| formula | symmetry | functional | result |
|---|---|---|---|
| LaN4PZn2 | I-42m | r2SCAN meta-GGA | bulk over shear modulus 2.08; longitudinal sound speed 6.62 km/s; transverse sound speed 3.58 km/s; mean sound speed 4.00 km/s; Debye temperature 521 K; minimum lattice thermal conductivity 1.5 W/(m K) |
| Hf4Ru5Zr | P4/mmm | r2SCAN meta-GGA | unscreened plasma energy of free electrons 4.19 eV; least unscreened plasma energy over polarisations 3.98 eV; lowest plasmon 12.77 eV; sunlight absorbed by an opaque piece 47 %; daylight through a 10 nm film 21 %; width of hyperbolic range 0.00 eV |
| ScZr2Cu4Si4 | Immm | r2SCAN meta-GGA | unscreened plasma energy of free electrons 3.25 eV; least unscreened plasma energy over polarisations 2.53 eV; lowest plasmon 16.98 eV; sunlight absorbed by an opaque piece 48 %; daylight through a 10 nm film 21 %; width of hyperbolic range 0.00 eV |
| Ba2Pt6SiAs | R-3m | r2SCAN meta-GGA | calculated band gap 0.00 eV |
| AsO7P2 | P1 | r2SCAN meta-GGA | calculated least direct gap slope with log volume -1.80 eV; hydrostatic bulk modulus 46.2 GPa |
| Cs2O7Tl4 | P-31m | r2SCAN shifted to the HSE06 gap | refractive index at long wavelengths 2.35; electronic permittivity 5.54; refractive index at 589 nm 2.48; birefringence at long wavelengths 0.034; birefringence at 589 nm 0.142; onset of direct absorption at 1 per μm 1.36 eV |
| GeInNaSe4 | I-4 | r2SCAN+rVV10 | mean electron mass 0.29 electron masses |
| Au3In4K | P4/mmm | r2SCAN meta-GGA | unscreened plasma energy of free electrons 5.53 eV; least unscreened plasma energy over polarisations 4.25 eV; lowest plasmon 9.33 eV; plasmonic quality −ε1/ε2 at 633 nm 1.2; sunlight absorbed by an opaque piece 27 %; daylight through a 10 nm film 27 % |
| AuCoNa4O5 | Cmcm | r2SCAN+U | mean Bader charge (Na) 0.87 e; mean Bader charge (Co) 1.56 e; mean Bader charge (Au) 0.97 e; mean Bader charge (O) -1.20 e |
| BInIr3 | R-3m | r2SCAN meta-GGA | nearest neighbours (Ir–B) 2.14 Å; nearest neighbours (Ir–In) 2.80 Å |
| Sr2Ir2ZnGa | Ibam | r2SCAN meta-GGA | unscreened plasma energy of free electrons 3.35 eV; least unscreened plasma energy over polarisations 1.49 eV; lowest plasmon 5.96 eV; plasmonic quality −ε1/ε2 at 633 nm 0.07; sunlight absorbed by an opaque piece 42 %; daylight through a 10 nm film 24 % |
| AuGdSrTe3 | Cmcm | r2SCAN+rVV10 | largest spin moment within a sphere 7.02 μB; mean spin splitting in the top 1 eV of filled states 0.012 eV; mean spin splitting in the bottom 1 eV of empty states 0.006 eV; best other order less best altermagnet -0.1 meV per magnetic atom |
| FrH2N | P21/m | r2SCAN meta-GGA | mean electron mass 0.33 electron masses |
| Pd2TiZr3 | Cmmm | r2SCAN meta-GGA | mean Bader charge (Zr) 1.09 e; mean Bader charge (Ti) 0.32 e; mean Bader charge (Pd) -1.79 e |
| AgBO14S4 | P21/c | r2SCAN meta-GGA | mean Bader basin volume (Ag) 19.5 Å³; mean Bader basin volume (B) 1.2 Å³; mean Bader basin volume (S) 3.9 Å³; mean Bader basin volume (O) 16.4 Å³ |
| MgZr2Se4 | P2/m | r2SCAN meta-GGA | states at the Fermi level 0.41 per eV per atom |